SevenNet-0 (machine-learned potential) run on MoZrHf6N4 (Imm2, No. 44) (remark: doubtful: the cell and its end members may not have kept one structure) finished: Hf3ZrN2–Hf3MoN2 mixing energy (Amm2 endmembers as reference) = 22.51 meV atom⁻¹
vdW-DF-cx run on WNbS2Se2 (P3m1), Bi substituting for Nb, 1 in 4 finished: electronic density of states near the Fermi level (within about 0.4 eV) = 0.267 states/eV per atom
vdW-DF-cx run on Al2YLaO6 (R32, No. 155), Cd substitutional on Al (Cd_{Al}), 1 in every 8 substituted (remark: doubtful: a missing or small moment may come from starting with too little spin, or none) finished: cell spin magnetic moment = 0.000 μB, largest local magnetic moment (spin contribution) = 0.000 μB
PBE run on In3Al3P4As2 (Cm), neutral P vacancy (site 3 of 4), 36-atom cell, from the pure elements (remark: doubtful: it includes the strain energy of another functional's geometry) finished: formation energy E_f = 2.46 eV
MACE-MPA-0 (machine-learned potential) run on Ru2GeSi (P2_1, No. 4) (remark: without LO-TO splitting) finished: highest optical phonon frequency at Γ = 409 cm^-1
HSE06 run on (110)-oriented SnTiS4 surface (Imma, No. 74), 7.6 Å slab (remark: doubtful: the cells may differ in a second way, such as a distortion that only some of them made, so their differences needn't come from the stated change) finished: electron affinity (EA) = 5.37 eV
PBEsol run on AlBNP (Cm) finished: smallest interatomic separation = 1.561 angstrom
PBEsol run on (10-11)-oriented C surface (R-3, No. 148), 13.4-Å-thick slab passivated with hydrogen finished: γ (relative to bulk and molecular H2) = -1.591 J/m2
PBE+D3(BJ) run on epsilon-GaTe (P-6m2), sheet, 3 layers finished: ionization potential = 4.69 eV [experiment: GaTe (C2/m): ionisation energy = 4.95 eV]
PBEsol run on GaIn3As4 (R3m, No. 160), Te substitutional on As (Te_{As}) (site 4 of 4), 1 in every 16 substituted (remark: doubtful) finished: ΔE_sub = 0.32 eV
MS2 run on Si3GeC2 (Cc), (010) surface, 10.1 Å film finished: ionization potential = 4.96 eV
HSE06@PBE run on Sb4S5Se (Cm, No. 8) finished: calculated smallest valence-to-conduction band gap at the same k-point = 0.354 eV
AM05 run on MoW2Si6 (Immm, No. 71), As substitutional on Si (As_{Si}) (next to 1 Mo, 5 Si and 4 W), 1 in every 18 substituted (remark: doubtful: it includes the strain energy of another functional's geometry) finished: ΔE_sub = 1.33 eV
PBE+D3(BJ) run on Sn2TiSe6 (P-3m1, No. 164), Bi substitutional on Sn (Bi_{Sn}), 1 in every 8 substituted finished: a = 3.760 angstrom, average bond length at the dopant site (6 nearest neighbors) = 2.821 angstrom, relative variation of the volume per atom = 0.466 %
GLLB-SC run on NaSrAs (P-62m), (10-10) surface, 13.5 Å film finished: calculated smallest valence-to-conduction band gap at the same k-point = 2.173 eV
LDA run on Ge2Sc2Se5 (P-3m1, No. 164), ultrathin sheet, 2 layers thick finished: ionization potential = 6.01 eV